Simulation summary

Compound; Space group; Case; Theory; Result
BeZnTe2; P-4m2; -0.75% biaxial strain in the (001) plane; DFT-PBEsol; "lowest optical phonon frequency at Γ (imaginary shown as negative) 72.92 cm^-1; ⟨ε_∞⟩ 8.241; directionally averaged long-wavelength refractive index 2.871"
Co1 Ru2 Sb1; No. 225; -; DFT-PBEsol; lowest optical phonon frequency at Γ (imaginary shown as negative) 186.4 cm^-1
Bi1 Cs1 O4 Rb2; No. 121; -; DFT-PBEsol; lowest optical phonon frequency at Γ (imaginary shown as negative) -45.73 cm^-1
In4 O9 Pb3; No. 155; -; SevenNet-l3i5 (machine-learned potential); lowest optical phonon frequency at Γ (imaginary shown as negative) -81.38 cm^-1
Sn2PbCdSe4; Cmmm; -; DFT-PBEsol; lowest optical phonon frequency at Γ (imaginary shown as negative) 37.08 cm^-1
Al4 Ge2 Ni1 Y2; No. 139; -; SevenNet-0 (machine-learned potential); lowest optical phonon frequency at Γ (imaginary shown as negative) 54.47 cm^-1
LaRuSn; P4/nmm; -; DFT-PBEsol; lowest optical phonon frequency at Γ (imaginary shown as negative) 73.65 cm^-1
Cd2 Mg3 Se6 Zn1; No. 156; -; DFT-PBEsol; lowest optical phonon frequency at Γ (imaginary shown as negative) 24.14 cm^-1